Simulation summary

When TiSi2C3 (P3m1) is calculated with GGA-PBEsol, the hole effective mass mh* harmonically averaged over directions is 0.744 m0, the Hill-averaged shear modulus GH is 80.48 GPa, the E_VRH is 212.9 GPa, the stiffness matrix element C11 is 390.4 GPa and the stiffness matrix element C12 is 113.9 GPa.
When BaFeRhP2 (I-4m2) is calculated with r²SCAN, the lowest zone-center optical phonon frequency (negative if imaginary) is 86.10 cm^-1.
When Mo2Ru3Ag3 (Amm2) is calculated with r²SCAN, the computed bandgap is 0.0 eV.
When GaAl3BAs5 (R3m) is calculated with HSE, the computed bandgap is 1.0 eV.
When gallium niobate (GaNbO4) (Cmcm) is calculated with PET-MAD-S 1.6 (machine-learned potential), the bulk modulus is 95 GPa.
When scandium iodide (ScI3) (R-3) ((0001) in-plane biaxial strain of +3%) is calculated with r²SCAN+D3(BJ), the volume is 40 Å³/atom.
When In7Sn2 (P-31m) is calculated with GGA-PBEsol, the density of electronic states g(E) within roughly 0.4 eV on either side of the Fermi level is 0.445 states/eV per atom.
When Ga2AlP2As (I-4m2) (-0.75% biaxial strain in the (001) plane) is calculated with PET-OMAD-S (machine-learned potential), the strain energy per atom is 0.842 meV per atom and the mean in-plane stress (negative in compression) is -0.863 GPa.